{"formula": "hexagonal Laves phase WBe2", "case": "r2SCAN-relaxed structure", "xc": "r2SCAN + Boltzmann transport with a constant mean free path", "remark": "not checked against measurements", "transverse orbital magnetoresistance Δρ/ρ at Bλ = 100 T nm (averaged over three axes) [%]": 2.9, "transverse orbital magnetoresistance Δρ/ρ at Bλ = 1000 T nm (averaged over three axes) [%]": 81, "longitudinal orbital MR (three-axis average, field × mean free path = 100 T nm) [%]": 1.6, "longitudinal orbital MR (three-axis average, field × mean free path = 1000 T nm) [%]": 29}
{"formula": "CaPtSi", "sg": "P213", "case": "r2SCAN structure", "xc": "r2SCAN + SOC + Boltzmann transport with a constant mean free path", "remark": "not checked against measurements", "transverse orbital magnetoresistance Δρ/ρ at Bλ = 100 T nm (averaged over three axes) [%]": 1.0, "transverse orbital magnetoresistance Δρ/ρ at Bλ = 1000 T nm (averaged over three axes) [%]": 40, "longitudinal orbital MR (three-axis average, field × mean free path = 100 T nm) [%]": 0.36, "longitudinal orbital MR (three-axis average, field × mean free path = 1000 T nm) [%]": 5.7}
{"formula": "SrAl2H2", "sg": "P-3m1", "case": "r2SCAN structure", "xc": "LAK + Boltzmann transport with a constant mean free path", "remark": "not checked against measurements; its Fermi surface is small, so slight doping could change this greatly", "transverse orbital magnetoresistance Δρ/ρ at Bλ = 100 T nm (averaged over three axes) [%]": 3.2, "transverse orbital magnetoresistance Δρ/ρ at Bλ = 1000 T nm (averaged over three axes) [%]": 190, "longitudinal orbital MR (three-axis average, field × mean free path = 100 T nm) [%]": 0.98, "longitudinal orbital MR (three-axis average, field × mean free path = 1000 T nm) [%]": 27}
{"formula": "CaIrIn4", "sg": "#51", "case": "r2SCAN-optimized geometry with lattice parameters b < c < a", "xc": "PBEsol + Boltzmann transport with a constant mean free path", "remark": "not checked against measurements", "transverse orbital magnetoresistance Δρ/ρ at Bλ = 100 T nm (averaged over three axes) [%]": 1.3, "transverse orbital magnetoresistance Δρ/ρ at Bλ = 1000 T nm (averaged over three axes) [%]": 43, "longitudinal orbital MR (three-axis average, field × mean free path = 100 T nm) [%]": 0.47, "longitudinal orbital MR (three-axis average, field × mean free path = 1000 T nm) [%]": 9.0}
{"formula": "MoPt2-type WPt2", "case": "relaxed using the r2SCAN functional, a the shortest axis and c the longest", "xc": "HSE06 + Boltzmann transport with a constant mean free path", "remark": "not checked against measurements", "transverse orbital magnetoresistance Δρ/ρ at Bλ = 100 T nm (averaged over three axes) [%]": 0.63, "transverse orbital magnetoresistance Δρ/ρ at Bλ = 1000 T nm (averaged over three axes) [%]": 23, "longitudinal orbital MR (three-axis average, field × mean free path = 100 T nm) [%]": 0.41, "longitudinal orbital MR (three-axis average, field × mean free path = 1000 T nm) [%]": 14}
{"formula": "RuSb", "sg": "#62", "case": "r2SCAN-relaxed structure, b < a < c", "xc": "r2SCAN + SOC + Boltzmann transport with a constant mean free path", "remark": "not checked against measurements", "transverse orbital magnetoresistance Δρ/ρ at Bλ = 100 T nm (averaged over three axes) [%]": 1.7, "transverse orbital magnetoresistance Δρ/ρ at Bλ = 1000 T nm (averaged over three axes) [%]": 42, "longitudinal orbital MR (three-axis average, field × mean free path = 100 T nm) [%]": 0.46, "longitudinal orbital MR (three-axis average, field × mean free path = 1000 T nm) [%]": 12}
{"formula": "Al2NiSc", "sg": "Cmcm", "case": "r2SCAN structure, axes a < c < b", "xc": "LAK + Boltzmann transport with a constant mean free path", "remark": "not checked against measurements", "transverse orbital magnetoresistance Δρ/ρ at Bλ = 100 T nm (averaged over three axes) [%]": 0.74, "transverse orbital magnetoresistance Δρ/ρ at Bλ = 1000 T nm (averaged over three axes) [%]": 21, "longitudinal orbital MR (three-axis average, field × mean free path = 100 T nm) [%]": 0.38, "longitudinal orbital MR (three-axis average, field × mean free path = 1000 T nm) [%]": 10}
{"formula": "petříčekite (CuSe2)", "case": "r2SCAN-optimized geometry with lattice parameters c < a < b", "xc": "PBEsol + Boltzmann transport with a constant mean free path", "remark": "not checked against measurements", "transverse orbital magnetoresistance Δρ/ρ at Bλ = 100 T nm (averaged over three axes) [%]": 0.36, "transverse orbital magnetoresistance Δρ/ρ at Bλ = 1000 T nm (averaged over three axes) [%]": 13, "longitudinal orbital MR (three-axis average, field × mean free path = 100 T nm) [%]": 0.23, "longitudinal orbital MR (three-axis average, field × mean free path = 1000 T nm) [%]": 7.6}
{"formula": "LuPd2Ge", "sg": "#62", "case": "r2SCAN-relaxed structure, c < b < a", "xc": "r2SCAN + SOC + Boltzmann transport with a constant mean free path", "remark": "not checked against measurements", "transverse orbital magnetoresistance Δρ/ρ at Bλ = 100 T nm (averaged over three axes) [%]": 4.0, "transverse orbital magnetoresistance Δρ/ρ at Bλ = 1000 T nm (averaged over three axes) [%]": 82, "longitudinal orbital MR (three-axis average, field × mean free path = 100 T nm) [%]": 1.2, "longitudinal orbital MR (three-axis average, field × mean free path = 1000 T nm) [%]": 17}
{"formula": "ZrAs2", "sg": "#62", "case": "r2SCAN-relaxed structure, b < a < c", "xc": "HSE06 + Boltzmann transport with a constant mean free path", "remark": "not checked against measurements", "transverse orbital magnetoresistance Δρ/ρ at Bλ = 100 T nm (averaged over three axes) [%]": 3.5, "transverse orbital magnetoresistance Δρ/ρ at Bλ = 1000 T nm (averaged over three axes) [%]": 100, "longitudinal orbital MR (three-axis average, field × mean free path = 100 T nm) [%]": 1.1, "longitudinal orbital MR (three-axis average, field × mean free path = 1000 T nm) [%]": 20}
{"formula": "Rb5Cd2Tl11", "sg": "#38", "case": "relaxed using the r2SCAN functional, a the shortest axis and b the longest", "xc": "LAK + Boltzmann transport with a constant mean free path", "remark": "not checked against measurements", "transverse orbital magnetoresistance Δρ/ρ at Bλ = 100 T nm (averaged over three axes) [%]": 5.4, "transverse orbital magnetoresistance Δρ/ρ at Bλ = 1000 T nm (averaged over three axes) [%]": 130, "longitudinal orbital MR (three-axis average, field × mean free path = 100 T nm) [%]": 3.8, "longitudinal orbital MR (three-axis average, field × mean free path = 1000 T nm) [%]": 36}
{"formula": "LuNi2Ge2", "sg": "I4/mmm", "case": "r2SCAN structure", "xc": "LAK + Boltzmann transport with a constant mean free path", "remark": "not checked against measurements", "transverse orbital magnetoresistance Δρ/ρ at Bλ = 100 T nm (averaged over three axes) [%]": 1.0, "transverse orbital magnetoresistance Δρ/ρ at Bλ = 1000 T nm (averaged over three axes) [%]": 22, "longitudinal orbital MR (three-axis average, field × mean free path = 100 T nm) [%]": 0.50, "longitudinal orbital MR (three-axis average, field × mean free path = 1000 T nm) [%]": 11}
{"formula": "Pd5HgSe", "sg": "P4/mmm", "case": "r2SCAN structure", "xc": "r2SCAN + Boltzmann transport with a constant mean free path", "remark": "not checked against measurements", "transverse orbital magnetoresistance Δρ/ρ at Bλ = 100 T nm (averaged over three axes) [%]": 2.3, "transverse orbital magnetoresistance Δρ/ρ at Bλ = 1000 T nm (averaged over three axes) [%]": 48, "longitudinal orbital MR (three-axis average, field × mean free path = 100 T nm) [%]": 0.66, "longitudinal orbital MR (three-axis average, field × mean free path = 1000 T nm) [%]": 15}
{"formula": "BaPtCd2", "sg": "#63", "case": "relaxed using the r2SCAN functional, a the shortest axis and b the longest", "xc": "HSE06 + Boltzmann transport with a constant mean free path", "remark": "not checked against measurements", "transverse orbital magnetoresistance Δρ/ρ at Bλ = 100 T nm (averaged over three axes) [%]": 3.1, "transverse orbital magnetoresistance Δρ/ρ at Bλ = 1000 T nm (averaged over three axes) [%]": 73, "longitudinal orbital MR (three-axis average, field × mean free path = 100 T nm) [%]": 1.7, "longitudinal orbital MR (three-axis average, field × mean free path = 1000 T nm) [%]": 25}
{"formula": "α-ThSi2-type LaGe2", "case": "r2SCAN-relaxed structure", "xc": "r2SCAN + Boltzmann transport with a constant mean free path", "remark": "not checked against measurements", "transverse orbital magnetoresistance Δρ/ρ at Bλ = 100 T nm (averaged over three axes) [%]": 3.4, "transverse orbital magnetoresistance Δρ/ρ at Bλ = 1000 T nm (averaged over three axes) [%]": 84, "longitudinal orbital MR (three-axis average, field × mean free path = 100 T nm) [%]": 1.9, "longitudinal orbital MR (three-axis average, field × mean free path = 1000 T nm) [%]": 30}
{"formula": "Li3In2", "sg": "#166", "case": "r2SCAN-relaxed structure", "xc": "PBEsol + Boltzmann transport with a constant mean free path", "remark": "not checked against measurements", "transverse orbital magnetoresistance Δρ/ρ at Bλ = 100 T nm (averaged over three axes) [%]": 0.84, "transverse orbital magnetoresistance Δρ/ρ at Bλ = 1000 T nm (averaged over three axes) [%]": 22, "longitudinal orbital MR (three-axis average, field × mean free path = 100 T nm) [%]": 0.39, "longitudinal orbital MR (three-axis average, field × mean free path = 1000 T nm) [%]": 16}